Calculated properties

clean m-HfO2(001), surface O atom (bonded to 2 Hf, and to Si of the adsorbate; 0.3 Å above the adsorbate-free surface's top heavy atom) beside reacted SiCl4 (split into Cl3Si (on Hf and O) and Cl (on Hf)), coverage 0.95 per nm² by PBEsol ΔSCF on r²SCAN+rVV10 geometries (remark: its lab check passed, but had no case like this; the surface is metastable, as it has a lower form; includes a rearrangement of the slab; other products may be lower) → binding energy Eb of the oxygen 1s level with respect to the vacuum level of the surface without adsorbates (calibrated to one measured line) 537.41 eV, ΔBE(O 1s) vs. the substrate peak 1.23 eV